First-principles data

a Se vacancy with added N near the interface of amorphous Al2O3 on monolayer WSe2 (1.6 Å into the monolayer WSe2 from interface 1) was studied in HSE06+D3(BJ) (remark: one site in one model; this method missed its lab check), where its A_iso(14N) of the atom with the highest spin population, q = 0 equals 29.3 MHz.
Within r2SCAN ΔSCF on r2SCAN+rVV10 geometries, a C atom (bonded to 3 C and Al; one of 3 alike) of intact adsorbed Al(tBu)3 on silanol-terminated SiO2 (α-cristobalite, (101) face) with 4.9 single ≡Si–OH sites per nm² (coverage 0.61 per nm²) (remark: not checked against measurements) is found to have a core-level C 1s binding-energy shift (relative to C bonded to 3 C and Al in gaseous Al(tBu)3) of -0.81 eV, an initial-state part of the C 1s shift (relative to C bonded to 3 C and Al in gaseous Al(tBu)3) of -0.33 eV and a final-state (screening) part of the C 1s shift (relative to C bonded to 3 C and Al in gaseous Al(tBu)3) of -0.48 eV.
Si_As in ordered AlSb0.75As0.25 (P-43m, no. 215) (an ordered alloy, with the pure elements as reservoirs) was studied in r2SCAN+rVV10 with HSE06 band edges (remark: not checked against measurements), where its defect formation energy at mid-gap equals 1.62 eV and its ground-state defect charge for E_F − E_V = E_g/2 equals -1 e.
Ge-doped InSb (F-43m, 9.0×10²⁰ cm⁻³, 6.25% of Sb sites substituted) (periodic array of neutral dopants, at the undoped r2SCAN+rVV10 lattice, no spin-orbit coupling) was studied in LAK on r2SCAN geometries (remark: the same calculation in HSE06 missed its lab check), where its calculated ΔE_g on doping (host-like band edges) equals -0.067 eV.
HCOOH* dissociation into HCO* and OH* on O-precovered Ru(0001) (5.9 O/nm²) (1.02 nm² cell) was studied in rev-vdW-DF2 (remark: the barrier may be too high, as the path starts above the reactants' lowest state), where its C–O distance in the transition state, breaking bond equals 1.99 Å, its magnitude of the imaginary vibrational wavenumber at the saddle point, slab kept rigid equals 248 1/cm, its transition-state net Bader charge of the adsorbate equals -0.66 e and its ΔE_ZPE‡ for the forward reaction equals -0.08 eV.
Ti_Y in bixbyite Y2O3 (on the Y site with 6 O neighbours at a mean 2.28 Å, net spin 1 μB at charge 0 and 2 μB at charge -1) was studied in HISS (remark: a lower electronic state was found; such barriers missed their lab check, and real ones can be far lower), where its electron capture barrier E_b (classical, CCD, initial charge state q = 0) equals 0.09 eV and its Marcus electron-capture barrier, q = 0 equals 0.09 eV.
The reaction O-H* + ZrCl4 → O-ZrCl3* + HCl (first ligand exchange) on hydroxylated α-Al2O3(0001), with 5.1 terminal OH and 5.1 bridging OH per nm² (1.37 nm² cell) was studied in rev-vdW-DF2//r2SCAN+rVV10 (remark: r2SCAN+rVV10 missed its lab check on barriers), where its barrier height measured from the separated reactants equals -0.57 eV and its transition-state energy relative to the adsorbed products equals 0.23 eV.
A Zn atom (with a share of the trapped electrons; neighbours O at 1.92, 1.99 and 2.00 Å; nearest metal Zn at 2.55 Å; 1.64 Å from the defect) at an O vacancy (charge 0; the missing O was bonded to 1 Ga and 3 Zn; nearest metals Zn at 1.6 Å, Zn at 1.6 Å, Zn at 1.9 Å, Ga at 2.2 Å and Ga at 3.2 Å) in amorphous Ga-Zn oxide (Ga:Zn = 1:1) was studied in r²SCAN (remark: a learned potential made the glass), where its increase in s-electron count within the atomic sphere relative to the same atom without the defect equals 0.05.
K_Sc in ScAl3 (Pm-3m, no. 221) (rich limits set by the pure elements or spontaneous vacancies, ignoring other compounds) was studied in RPBE on r2SCAN geometries (remark: not checked against measurements), where its solution energy of K under Al-rich conditions, relative to bulk K equals 2.29 eV and its solution energy of K under Sc-rich conditions, relative to bulk K equals 4.04 eV.
The band of the O-H stretch of hydrogen-bonded OH bonded to Ga and In (the lower in wavenumber of 2 such; one mode per cell) at the reacting site before the step O-H* + O-SiH2(NEt2)* → (O)2SiH2* + HNEt2 (earlier: SiH2(NEt2)2 binds at O-H and loses NEt2 as HNEt2) on a-InGaZnO4 with 6.9 surface OH sites per nm² (1.2 nm² cell) was studied in PBEsol (remark: such values missed their lab check in r2SCAN+rVV10; one small patch, and a learned potential made the glass), where its harmonic wavenumber equals 2989 1/cm.
Within r2SCAN ΔSCF on HSE06 geometries, an O atom (bonded to 2 Si at 1.70 to 1.73 Å and 1 Zr at 2.27 Å; 3.7 Å from the defect's centre; 0.1 Å into the amorphous Hf0.5Zr0.5O2 from the interface) at an O vacancy (charge +2; 3.1 Å into the amorphous SiO2 from the interface) in a stack of Hf0.5Zr0.5O2 on SiO2 (both amorphous) (remark: atoms' shifts narrowly missed their lab check; one small model of the interface; includes a wider rearrangement of the stack) is found to have a change in the same atom's O 1s binding energy on introducing the defect of 1.76 eV.
An O atom (bonded to 4 Zn; 3.59 Å from the defect) at an O vacancy holding one H (charge +1; as H on metal; the missing O was bonded to 1 In and 3 Zn; nearest metals Zn at 2.0 Å, Zn at 2.2 Å, In at 2.6 Å, Zn at 2.7 Å and Zn at 3.2 Å) in amorphous In-Zn oxide (In:Zn = 1:5) was studied in r²SCAN (remark: not checked against measurements; a learned potential made the glass; without the cell's charged background, about 0.2 eV higher per unit of positive charge; with the core hole its sign may differ), where its ΔE_B(O 1s, initial state) with respect to the pristine-film O average equals -0.21 eV and its initial-state ΔBE(O 1s) vs. the same atom without the defect equals -0.07 eV.